DFT results

| Formula | Functional | Remark | Transition level above valence band (+1/0) [eV] | Transition level below conduction band (+1/0) [eV] | Transition level relative to the vacuum level (+1/0) [eV] | Transition level above valence band (0/-1) [eV] | Transition level below conduction band (0/-1) [eV] | Transition level relative to the vacuum level (0/-1) [eV] |
|---|---|---|---|---|---|---|---|---|
| Cr on S's site in free-standing monolayer 2H-MoS2 | r2SCAN+rVV10 + spin-orbit coupling | such values missed their lab check | 0.25 | 1.48 | -5.87 | 1.27 | 0.46 | -4.86 |